Simulation summary

VMoH4 in P4/mmm, no spin | DFT (r2SCAN) | formation energy from the elements: -0.1 eV atom⁻¹
rhombohedral Cs₃Li₃Sb₂ in R3̄m, no. 166 | DFT (r2SCAN) | computed Eg (direct): 1.84 eV